First-principles data

* orthorhombic ZrTaGa in Ima2, No. 46: r2SCAN Drude plasma frequency 3.11 eV, √⟨v_F²⟩ 4.05 ×10⁵ m/s, ρ·λ 22.1 ×10⁻¹⁶ Ω m², smallest intraband plasma frequency 2.68 eV, largest principal plasma frequency 3.78 eV, figure of merit ρλ along the optimal transport axis 15.0 ×10⁻¹⁶ Ω m²
* orthorhombic Ag₃Sn in Imm2, No. 44: r2SCAN Drude plasma frequency 7.12 eV, √⟨v_F²⟩ 11.5 ×10⁵ m/s, ρ·λ 11.9 ×10⁻¹⁶ Ω m², smallest intraband plasma frequency 6.85 eV, largest principal plasma frequency 7.35 eV, figure of merit ρλ along the optimal transport axis 11.0 ×10⁻¹⁶ Ω m²
* tetragonal Co₂PdPt₄Cu in P4mm, No. 99: r2SCAN Drude plasma frequency 6.14 eV, √⟨v_F²⟩ 4.86 ×10⁵ m/s, ρ·λ 7.59 ×10⁻¹⁶ Ω m², smallest intraband plasma frequency 4.45 eV, largest principal plasma frequency 6.82 eV, figure of merit ρλ along the optimal transport axis 5.96 ×10⁻¹⁶ Ω m²
* D019 WIr₃ in P6₃/mmc, No. 194: r2SCAN Drude plasma frequency 4.76 eV, √⟨v_F²⟩ 4.95 ×10⁵ m/s, ρ·λ 11.5 ×10⁻¹⁶ Ω m², smallest intraband plasma frequency 4.63 eV, largest principal plasma frequency 4.83 eV, figure of merit ρλ along the optimal transport axis 11.3 ×10⁻¹⁶ Ω m²
* trigonal TaNb₄V in P3̄m1, No. 164: r2SCAN Drude plasma frequency 5.03 eV, √⟨v_F²⟩ 4.07 ×10⁵ m/s, ρ·λ 8.90 ×10⁻¹⁶ Ω m², smallest intraband plasma frequency 4.72 eV, largest principal plasma frequency 5.61 eV, figure of merit ρλ along the optimal transport axis 7.42 ×10⁻¹⁶ Ω m²
* ZrNiAs in P63/mmc: r2SCAN Drude plasma frequency 3.80 eV, √⟨v_F²⟩ 3.39 ×10⁵ m/s, ρ·λ 13.3 ×10⁻¹⁶ Ω m², smallest intraband plasma frequency 3.48 eV, largest principal plasma frequency 4.37 eV, figure of merit ρλ along the optimal transport axis 11.2 ×10⁻¹⁶ Ω m²
* orthorhombic Ta₄W₃Fe in Pmmm, No. 47: r2SCAN Drude plasma frequency 5.02 eV, √⟨v_F²⟩ 5.81 ×10⁵ m/s, ρ·λ 12.2 ×10⁻¹⁶ Ω m², smallest intraband plasma frequency 3.75 eV, largest principal plasma frequency 5.84 eV, figure of merit ρλ along the optimal transport axis 9.04 ×10⁻¹⁶ Ω m²
* TaPd2 in Immm: r2SCAN Drude plasma frequency 5.56 eV, √⟨v_F²⟩ 5.65 ×10⁵ m/s, ρ·λ 9.53 ×10⁻¹⁶ Ω m², smallest intraband plasma frequency 3.81 eV, largest principal plasma frequency 6.45 eV, figure of merit ρλ along the optimal transport axis 7.19 ×10⁻¹⁶ Ω m²
* tetragonal MgPt₁₂In₃ in P4/mmm, No. 123: r2SCAN Drude plasma frequency 4.47 eV, √⟨v_F²⟩ 3.93 ×10⁵ m/s, ρ·λ 10.7 ×10⁻¹⁶ Ω m², smallest intraband plasma frequency 3.82 eV, largest principal plasma frequency 4.77 eV, figure of merit ρλ along the optimal transport axis 9.38 ×10⁻¹⁶ Ω m²
* tetragonal Sc₂IrZn in P4/mmm, No. 123: r2SCAN Drude plasma frequency 3.99 eV, √⟨v_F²⟩ 5.34 ×10⁵ m/s, ρ·λ 17.0 ×10⁻¹⁶ Ω m², smallest intraband plasma frequency 3.64 eV, largest principal plasma frequency 4.62 eV, figure of merit ρλ along the optimal transport axis 13.3 ×10⁻¹⁶ Ω m²
* orthorhombic Zr₃GeC in Cmcm, No. 63: r2SCAN Drude plasma frequency 3.78 eV, √⟨v_F²⟩ 4.45 ×10⁵ m/s, ρ·λ 15.7 ×10⁻¹⁶ Ω m², smallest intraband plasma frequency 2.94 eV, largest principal plasma frequency 5.00 eV, figure of merit ρλ along the optimal transport axis 9.33 ×10⁻¹⁶ Ω m²
* monoclinic Ca₂RuN₂ in C2/m, No. 12: r2SCAN Drude plasma frequency 1.01 eV, √⟨v_F²⟩ 1.24 ×10⁵ m/s, ρ·λ 65.4 ×10⁻¹⁶ Ω m², smallest intraband plasma frequency 0.93 eV, largest principal plasma frequency 1.07 eV, figure of merit ρλ along the optimal transport axis 59.0 ×10⁻¹⁶ Ω m²
* tetragonal Ca₂ScNi₃As₄ in P4̄m2, No. 115: r2SCAN Drude plasma frequency 2.75 eV, √⟨v_F²⟩ 3.64 ×10⁵ m/s, ρ·λ 27.8 ×10⁻¹⁶ Ω m², smallest intraband plasma frequency 1.14 eV, largest principal plasma frequency 3.27 eV, figure of merit ρλ along the optimal transport axis 20.5 ×10⁻¹⁶ Ω m²
* Sr4Pd5PtP6 in Immm: r2SCAN Drude plasma frequency 2.98 eV, √⟨v_F²⟩ 4.45 ×10⁵ m/s, ρ·λ 28.0 ×10⁻¹⁶ Ω m², smallest intraband plasma frequency 1.84 eV, largest principal plasma frequency 3.45 eV, figure of merit ρλ along the optimal transport axis 21.0 ×10⁻¹⁶ Ω m²
* Y2IrAgC in P4/mmm: r2SCAN Drude plasma frequency 3.95 eV, √⟨v_F²⟩ 6.43 ×10⁵ m/s, ρ·λ 20.8 ×10⁻¹⁶ Ω m², smallest intraband plasma frequency 3.83 eV, largest principal plasma frequency 4.16 eV, figure of merit ρλ along the optimal transport axis 18.4 ×10⁻¹⁶ Ω m²
* orthorhombic FePd₂Cu₅ in Pbam, No. 55: r2SCAN Drude plasma frequency 5.00 eV, √⟨v_F²⟩ 5.11 ×10⁵ m/s, ρ·λ 13.3 ×10⁻¹⁶ Ω m², smallest intraband plasma frequency 4.76 eV, largest principal plasma frequency 5.22 eV, figure of merit ρλ along the optimal transport axis 10.8 ×10⁻¹⁶ Ω m²